First-principles data

Formula, Symmetry, Functional, ρ(300 K) [uOhm cm]
TaAuPtPd, "I-4m2, no. 119", DFT-r2SCAN, 45.5